First-principles data

Compound & Symmetry & Theory & Mean atomic volume [Å³/atom] \\
\hline
trigonal Ba₂Rh & P3̄m1 & DFT (PBEsol) & 40.1 \\
orthorhombic Hf₂SiN & Immm & DFT (PBEsol) & 14.9 \\